First-principles data

At the r2SCAN meta-GGA level, Ni3Al (space group P63/mmc) shows a reflectivity (450 nm) of 59 %, a reflectivity (550 nm) of 65 %, a reflectivity (633 nm) of 68 % and a reflectivity (650 nm) of 69 %.
According to r2SCAN meta-GGA, Hf$_3$Ti$_2$Al$_3$ (space group P6$_3$/mcm, no. 193) has a Hf 5d partial density of states at the Fermi level per eV per Hf atom of 1.10, a Ti 3d partial density of states at the Fermi level per eV per Ti atom of 1.16 and an Al 3p partial density of states at the Fermi level per eV per Al atom of 0.30.
According to r2SCAN meta-GGA, elpasolite Cs$_2$NaErF$_6$ has an EFG V$_{zz}$ (Cs) of 0.00 ×10²¹ V/m², an EFG V$_{zz}$ (Na) of 0.00 ×10²¹ V/m², an EFG V$_{zz}$ (Er) of 0.00 ×10²¹ V/m², an EFG V$_{zz}$ (F) of 1.18 ×10²¹ V/m² and an electric field gradient asymmetry η at the fluorine nucleus of 0.00.
According to r2SCAN meta-GGA, FeNiPd (space group I4mm, no. 107) has an E$_{form}$ of -0.07 eV atom⁻¹.
According to r2SCAN meta-GGA, Fr$_2$Cu$_3$ZrF$_{12}$ (space group R$\bar{3}$m, no. 166) has a cell volume per atom of 17.0 Å³ per atom.
According to r2SCAN+U, SrEuI$_4$ (space group P2/m, no. 10) has a mean local plus induced spin moment per Eu atom of 6.96 μ_B.
At the r2SCAN+U+rVV10 shifted to the HSE06 gap level, FeCrO$_2$F$_2$ (space group Pmm2, no. 25) shows a direct absorption edge (α = 1 μm⁻¹) of 3.45 eV, a calculated optical absorption onset relative to E$_g$ of 0.16 eV, a direct absorption edge (α = 10 μm⁻¹) of 4.58 eV, an α$_{direct}$ at λ = 589 nm of 0.00 per μm and an ideal solar cell efficiency for a 0.5 μm thick absorber with direct absorption only of 1.5 %.
According to r2SCAN meta-GGA, WNiIr (space group Imm2) has an imaginary part of the interband dielectric function at 3 eV of 25 and an imaginary part of the interband dielectric function at 5 eV of 12.
At the HSE06 hybrid DFT level, Mn2PdI6 (space group #162) shows a calculated minimum direct band gap of 1.60 eV.
At the r2SCAN+rVV10 level, HgSnBi$_2$ (space group R$\bar{3}$m, no. 166) shows a G of 17.7 GPa, an elastic modulus of 48.0 GPa, a ν of 0.35, a crystallographic density D$_x$ of 10.3 g/cc, an incompressibility K of 54.7 GPa and a universal anisotropy index A^U of 5.4.
At the r2SCAN+rVV10 level, CsRbInBr$_3$ (space group Cmmm, no. 65) shows a distance to the convex hull of 61 meV per atom, a cohesive energy of 3.00 eV atom⁻¹ and a crystallographic density D$_x$ of 4.19 g/cc.
At the r2SCAN meta-GGA level, Mg2In3Ga4 (space group C2/c) shows an EFG V$_{zz}$ (Mg) of 0.57 ×10²¹ V/m², an electric field gradient asymmetry η at the magnesium nucleus of 0.54, an unsigned quadrupole coupling constant (QCC) of Mg of 2.73 MHz and a highest-frequency Mg NQR line of 0.778 MHz.